Simulation summary

Crystal & Space group & System & Method & Electron work function [eV] \\
\hline
Al3Ga2Zn2 (100) surface & C2/m, No. 12 & film 22.8 angstroms in thickness & LDA & 4.4 \\
Zn3AuCa (100) surface & I4mm, No. 107 & film 8.1 angstroms in thickness & WC & 3.1 \\
Mg2RuGa & P63/mmc & (10-10) surface, 11.2 Å film & optB88-vdW & 3.8 \\
Zn2Ni3W (110) surface & P4/mmm, No. 123 & film 7.5 angstroms in thickness & r2SCAN-L & 4.6 \\